Computed values

rev-vdW-DF2 predicts that the reaction Ir(C2H4)2(Cp)* → Ir(C2H4)2* + (Cp)* on Ir(100) (remark: this method missed its lab check; DFT didn't follow the whole path) has an activation energy (Ea) relative to the adsorbed reactant state of 0.20 eV and an apparent activation barrier, referenced to the gas-phase reactant of -1.40 eV. rev-vdW-DF2 gives the reaction MoOCl3* → MoOCl2* + Cl* on Mo(110) precovered with 3.6 C2H5 per nm² (1.12 nm² cell) (remark: this method missed its lab check on clean surfaces' barriers; it may split as it lands; the layer rearranges into a higher form than its reference, and a lower one may exist; further bonds break past the saddle) an activation energy (Ea) relative to the adsorbed reactant state of 0.10 eV. r²SCAN+rVV10//rev-vdW-DF2 gives CH3CH2OH(ads) → CH3CHOH(ads) + H(ads) on Ru(0001) at a CH2CHCH2 precoverage of 2.9 nm⁻² (surface cell area 1.02 nm²) (remark: the same calculation in rev-vdW-DF2 missed its lab check on clean surfaces' barriers) an activation energy (Ea) relative to the adsorbed reactant state of 0.82 eV and a reverse barrier height, Eb,rev, from products at infinite separation on the surface of 1.17 eV. optB88-vdW//rev-vdW-DF2 predicts that HCOOH(ads) → CHOH(ads) + O(ads) on Rh(211) at a CO precoverage of 9.4 nm⁻² (surface cell area 1.07 nm²) (remark: the same calculation in rev-vdW-DF2 missed its lab check on clean surfaces' barriers; the barrier may be too high, as the path starts above the reactants' lowest state) has an activation energy (Ea) relative to the adsorbed reactant state of 2.16 eV, a reverse barrier height, Eb,rev, from products at infinite separation on the surface of 1.01 eV, an apparent activation barrier, referenced to the gas-phase reactant of 1.37 eV and a transition-state energy relative to that on the clean surface, both referenced to the gas phase of 1.50 eV. RPBE//rev-vdW-DF2 gives the reaction CNH* → CN* + H* on Al/Ru-terminated RuAl(110) an activation energy (Ea) relative to the adsorbed reactant state of 0.58 eV.